Simulation summary

formula & space group & case & theory & total energy per atom referenced to zero strain [meV/atom] & uniaxial stress σ (positive in tension) [GPa] \\
\hline
In4PAs2Sb & Pm & -3% uniaxial strain along [010], other dimensions held & LDA & 8.462 & -3.234 \\